- rhombohedral lanthanum manganese oxide: WC total magnetic moment per atom 0.80 μB per atom
- HfZrO4, sheet, -1% uniaxial strain in its plane, at right angles to a shortest lattice vector: HSE06@PBE conduction band minimum below the vacuum level 2.55 eV
- yttrium gallium aluminum nitride YGaAl2N4 (No. 111): DFT (PBEsol) hole eff. mass (directional harmonic avg.) 1.596 mₑ, G_H 58.73 GPa, E_VRH 157.5 GPa, elastic stiffness constant C11 215.8 GPa, elastic stiffness constant C12 137.2 GPa
- CoPtGeSi (P21): r2SCAN meta-GGA N(E) within ~0.2 eV of E_F 0.356 states/eV per atom
- Fe4STe3 (Amm2): r2SCAN meta-GGA N(E) within ~0.2 eV of E_F 0.592 states/eV per atom, spin polarization near the Fermi level 20.68 %, largest atomic spin magnetic moment 2.602 μB
- cubic perovskite barium metatitanate, +1.2% biaxial strain parallel to (001): SCAN E(ε) − E(0) 3.812 meV per atom, mean in-plane stress σ_∥ (positive = tensile) 4.037 GPa
- rocksalt lead monoselenide, -1.6% biaxial strain parallel to (001): r2SCAN meta-GGA hole eff. mass (directional harmonic avg.) 0.121 mₑ, E(ε) − E(0) 7.066 meV per atom, mean in-plane stress σ_∥ (positive = tensile) -2.464 GPa; vs expt.: unstrained PbSe (halite, Fm-3m): hole mass = 0.34 m_e
- Zr3GeO8 (Immm), on the lattice of Sn3GeO8: DFT (PBE) theoretical E_g (direct) 2.223 eV
- zinc indium aluminum oxide ZnInAlO4 (No. 74), uniaxial strain ∥ [010]: -1.5%: DFT (PBEsol) (remark: doubtful) hole eff. mass (directional harmonic avg.) 1.359 mₑ
- In2Ga3AlAs6 (P3m1): SevenNet-0+D3(BJ) (machine-learned potential) formation enthalpy -0.26 eV atom⁻¹
- ordered Sn0.25Si0.75 (No. 115): PBE0 theoretical band gap 1.57 eV
- luzonite-type In0.25Ga0.75As: CHGNet 0.3.0 (machine-learned potential) V/N 25.4 Å³ per atom
- FePdCo2 intermetallic (No. 139), -1.2% biaxial strain parallel to (001): r2SCAN meta-GGA lattice strain perpendicular to the (001) planes 1.439 %
- RuCoCuAl intermetallic (No. 216): DFT (PBE) N(E) within ~0.2 eV of E_F 1.193 states/eV per atom, average Fermi velocity 2.621 10⁵ m/s, spin polarization near the Fermi level -48.85 %, largest atomic spin magnetic moment 1.113 μB
- ordered Cd0.5Hg0.5S (No. 115): MACE-MPA-0 (machine-learned potential) (remark: without LO-TO splitting) ω_max(Γ) 255 1/cm
- ordered Mg0.5Zn0.5O (No. 166): r2SCAN+rVV10 energy difference ΔE with respect to the Pmn21 phase -27.49 meV per atom